DFT results

Al2TiHf3C2 (P-3m1, #164) / rSCAN / DOS within ~0.4 eV of EF 0.313 states/eV per atom
Al3PAs2 (I-4m2) / DFT (r2SCAN) / calculated minimum direct energy gap 2.184 eV
Ge3Br2I4 (P-3m1, #164), +2% biaxial strain in the (0001) plane / GW (G₀W₀@PBEsol) / calculated bandgap 2.09 eV
MoWNb2Si8 (Cmm2, #35) / DFT (r2SCAN) / average volume per atom 14.0 Å³ per atom